wurtzite AlP [P63mc] was studied in GGA-PBEsol, where its lattice constant a equals 3.861 Å, its length of lattice vector c equals 6.338 Å, its density equals 2.352 g/cm3, its avg. NN distance r_NN equals 2.366 Å and its minimum atomic pair distance r_min equals 2.366 Å. Measurements on AlP (cubic, F-43m) find a density of 2.4 g/cm³ (300 K).

Within GGA-PBEsol, ordered Sn₀.₀₆₂₅Ge₀.₀₆₂₅Si₀.₈₇₅ [P4̄2m, No. 111] is found to have a lattice constant a of 5.526 Å and a length of lattice vector c of 11.01 Å.